DFT results

WC (tungsten monocarbide) (P-6m2, No. 187) (WC-type structure, under a constant hydrostatic tension of 2 GPa, in tension along [2-1-10], other stresses relaxed, stress and strain counted from the hydrostatic state) was studied in r2SCAN meta-GGA, where its transverse strain ε⊥ orthogonal to [0001] and the load under an applied tensile strain of 1% equals -0.3 %, its transverse strain ε⊥ orthogonal to [0001] and the load under an applied tensile strain of 2.5% equals -0.8 %, its transverse strain ε⊥ orthogonal to [0001] and the load under an applied tensile strain of 5% equals -1.5 %, its transverse strain ε⊥ orthogonal to [0001] and the load under an applied tensile strain of 7.5% equals -2.2 %, its transverse strain ε⊥ orthogonal to [0001] and the load under an applied tensile strain of 10% equals -2.8 % and its transverse strain ε⊥ orthogonal to [0001] and the load under an applied tensile strain of 12.5% equals -3.6 %. Within r2SCAN meta-GGA, NbN (Fm-3m) (in compression along [100], other stresses relaxed) (remark: in r2SCAN the structure is unstable, or nearly so, even before it's strained) is found to have an ε_trans (⊥ load, ⊥ [010]) at ε_axial = −23% of 11.4 %, an ε_trans (⊥ load, ⊥ [010]) at ε_axial = −23.5% of 12.2 %, an ε_trans (⊥ load, ⊥ [010]) at ε_axial = −24% of 13.5 %, an ε_trans (⊥ load, ⊥ [010]) at ε_axial = −24.9% of 15.6 %, an ε_trans (⊥ load, ⊥ [010]) at ε_axial = −26% of 18.0 % and an ε_trans (⊥ load, ⊥ [010]) at ε_axial = −26.5% of 20.1 %. Within r2SCAN meta-GGA, an ordered alloy formed by replacing 1 out of every 16 Mo atoms with Sn in Mo (molybdenum) (Im-3m, No. 229) (neutral Mo15Sn cell of symmetry Pm-3m, in tension along [100], other stresses relaxed) is found to have a transverse strain ε⊥ orthogonal to [010] and the load under an applied tensile strain of 15% of -4.6 % and a transverse strain ε⊥ orthogonal to [010] and the load under an applied tensile strain of 17.5% of -5.5 %. Ru (Fm-3m) (under a constant hydrostatic pressure of 4 GPa, in tension along [100], other stresses relaxed, stress and strain counted from the hydrostatic state) was studied in r2SCAN meta-GGA (remark: past the first instability in r2SCAN), where its transverse strain ε⊥ orthogonal to [010] and the load under an applied tensile strain of 7.5% equals -2.1 %, its transverse strain ε⊥ orthogonal to [010] and the load under an applied tensile strain of 10% equals -2.6 %, its transverse strain ε⊥ orthogonal to [010] and the load under an applied tensile strain of 12.5% equals -3.1 %, its transverse strain ε⊥ orthogonal to [010] and the load under an applied tensile strain of 15% equals -3.6 %, its transverse strain ε⊥ orthogonal to [010] and the load under an applied tensile strain of 17.5% equals -4.1 % and its transverse strain ε⊥ orthogonal to [010] and the load under an applied tensile strain of 20% equals -4.5 %. Within r2SCAN meta-GGA, Pd (palladium) (Fm-3m, No. 225) (in tension along [111], other stresses relaxed) (remark: a lower, probably false magnetic state was set aside) is found to have a transverse strain along [1-10] at 1% tensile strain of -0.3 %, a transverse strain along [1-10] at 2.5% tensile strain of -0.8 %, a transverse strain along [1-10] at 5% tensile strain of -1.5 % and a transverse strain along [1-10] at 7.5% tensile strain of -2.0 %. An ordered alloy with B on 1 of 8 Al sites in AlN (P63mc) (wurtzite structure, neutral Al7BN8 cell of symmetry P3m1, in tension along [0001], other stresses relaxed) was studied in r2SCAN meta-GGA (remark: the structure may change to another form before the highest stress), where its transverse strain along [2-1-10] at 11.6% tensile strain equals -1.5 %, its transverse strain along [2-1-10] at 12.8% tensile strain equals -1.5 %, its transverse strain along [2-1-10] at 13.4% tensile strain equals -1.5 %, its transverse strain along [2-1-10] at 13.8% tensile strain equals -1.5 % and its transverse strain along [2-1-10] at 14.1% tensile strain equals -1.7 %.